First-principles data

Compound	Space group	System	Functional	Remark	Result
rutile (TiO2)	-	Ag replacing Ti, charge 0, spin 1/2, about D2h symmetry, nucleus: Ti with 6 O at 1.92 to 2.02 Å, 2.97 Å from the atom with the most spin, mean of 2 alike	DD-PBE0 on HSE06 geometries	hardly checked against measurements for such a metal; this charge is never the stable one	isotropic ⁴⁷Ti hyperfine coupling a 0.79 MHz; axial ⁴⁷Ti hyperfine coupling b (A∥ = a + 2b) 0.22 MHz
o-HfO2	Pca2_1, no. 29	Zr replacing Hf complexed with Ti replacing Hf, charge +1, spin 1/2, about C1 symmetry, nucleus: Ti with 7 O at 1.88 to 2.27 Å, part of the defect, 2.15 Å from the atom with the most spin	PBEsol on HSE06 geometries	transition-metal guests' couplings missed their lab check; a lower, rearranged state exists; much of the isotropic part may be the PAW potential's error; the electron may be partly the host's own; the orbital term is left out, and may be large	isotropic ⁴⁷Ti hyperfine coupling a 2.69 MHz
4H-SiC	P6_3mc, no. 186	Ti replacing Si complexed with a C-on-Si antisite defect, 4H polytype, charge -1, spin 1/2, on the quasi-cubic site of Si and the quasi-cubic site of Si, about C1 symmetry, nucleus: Ti with 4 C at 2.05 to 2.10 Å, part of the defect and with the most spin	r2SCAN on HSE06 geometries	transition-metal guests' couplings missed their lab check; much of the isotropic part may be the PAW potential's error; the orbital term is left out, and may be large; in a test radical the isotropic part was over 25% off the all-electron value	isotropic ⁴⁷Ti hyperfine coupling a 5.47 MHz
periclase (MgO)	-	Ti replacing Mg complexed with N replacing O, charge +2, spin 1/2, about C2v symmetry, nucleus: Ti with 5 O at 1.98 to 2.01 Å and 1 N at 2.00 Å, part of the defect, 2.0 Å from the atom with the most spin	r2SCAN on HSE06 geometries	transition-metal guests' couplings missed their lab check; in a test radical the isotropic part was over 25% off the all-electron value	isotropic ⁴⁷Ti hyperfine coupling a 6.97 MHz; axial ⁴⁷Ti hyperfine coupling b (A∥ = a + 2b) -0.18 MHz
β-Ga2O3	C2/m	Al on Ga's site next to Ti on Ga's site, charge 0, spin 1/2, on the Ga site with 6 O at a mean 2.00 Å and the Ga site with 6 O at a mean 2.00 Å, about C1 symmetry, nucleus: Ti with 6 O at 1.96 to 2.15 Å, part of the defect and with the most spin	DD-PBE0 on HSE06 geometries	transition-metal guests' couplings missed their lab check; much of the isotropic part may be the PAW potential's error; the orbital term is left out, and may be large	isotropic ⁴⁷Ti hyperfine coupling a 38.7 MHz
bixbyite In2O3	Ia-3, no. 206	Zn replacing In complexed with Ti replacing In, charge +1, spin 1/2, on the In site with 6 O at a mean 2.19 Å and the In site with 6 O at a mean 2.19 Å, about C1 symmetry, nucleus: Ti with 6 O at 1.88 to 2.16 Å, part of the defect, 5.7 Å from the atom with the most spin	PBEsol on HSE06 geometries	transition-metal guests' couplings missed their lab check; a lower, rearranged state exists	isotropic ⁴⁷Ti hyperfine coupling a 0.22 MHz; axial ⁴⁷Ti hyperfine coupling b (A∥ = a + 2b) -0.03 MHz
antiferrodistortive SrTiO3	-	interstitial H atom complexed with Al replacing Ti, charge +1, spin 1/2, about C1 symmetry, nucleus: Ti with 6 O at 1.84 to 2.17 Å, 2.17 Å from the atom with the most spin	hybrid DFT (HSE06)	some of the distortion may be the host's own	isotropic ⁴⁷Ti hyperfine coupling a 0.93 MHz; axial ⁴⁷Ti hyperfine coupling b (A∥ = a + 2b) -0.32 MHz; quadrupole coupling eQVzz/h of ⁴⁷Ti 18.9 MHz; field-gradient asymmetry η 0.45; net spin on the atom (in its Voronoi cell) -0.009 electrons; net d spin on the atom (in its PAW sphere) -0.009 electrons
hexagonal La2O3	P-3m1, no. 164	Ti replacing La, charge +2, spin 1/2, about Cs symmetry, nucleus: Ti with 4 O at 1.82 to 1.84 Å, part of the defect, 3.32 Å from the atom with the most spin	r2SCAN on HSE06 geometries	transition-metal guests' couplings missed their lab check; in a test radical the isotropic part was over 25% off the all-electron value	isotropic ⁴⁷Ti hyperfine coupling a 0.66 MHz; axial ⁴⁷Ti hyperfine coupling b (A∥ = a + 2b) -0.14 MHz
diamond cubic Si	-	interstitial Ti atom, charge 0, spin 1, about C3v symmetry, nucleus: Ti with 10 Si at 2.43 to 2.78 Å, part of the defect and with the most spin	DD-PBE0 on HSE06 geometries	transition-metal guests' couplings missed their lab check; the ground state is unsure; much of the isotropic part may be the PAW potential's error; the orbital term is left out, and may be large	isotropic ⁴⁷Ti hyperfine coupling a 11.3 MHz